Computed values

At the CHGNet 0.3.0+D3(BJ) (machine-learned potential) level, Zn2HgMg2O5 [R3m, no. 160] (at 12 GPa) (remark: without LO-TO splitting) shows a highest optical phonon frequency at Γ of 640 cm-1.
According to PET-OMAD-S (machine-learned potential), Cd7S2Se3Te2 [R3m] (remark: without LO-TO splitting) has a highest optical phonon frequency at Γ of 279 cm-1.
According to PET-MAD-S 1.6 (machine-learned potential), GaIn4AsSb4 [R3m, no. 160] (remark: without LO-TO splitting) has a highest optical phonon frequency at Γ of 211 cm-1.
At the DFT (PBEsol) level, PbSiC [P-3m1, no. 164] (remark: without LO-TO splitting) shows a highest optical phonon frequency at Γ of 1370 cm-1.
According to MACE-MPA-0 (machine-learned potential), PbSrNa2I6 [R3, no. 146] (remark: without LO-TO splitting) has a highest optical phonon frequency at Γ of 134 cm-1.
At the DFT-LDA level, YBrCl2 [P1, no. 1] (remark: without LO-TO splitting) shows a highest optical phonon frequency at Γ of 280 cm-1.
At the rev-vdW-DF2 level, Sb4Se3 [R-3m, no. 166] (+2% uniaxial strain along [1-100]) (remark: without LO-TO splitting) shows a highest optical phonon frequency at Γ of 183 cm-1.
At the HSE06 hybrid DFT level, W2NbZrGe2 [P4mm, no. 99] (remark: without LO-TO splitting) shows a highest optical phonon frequency at Γ of 267 cm-1.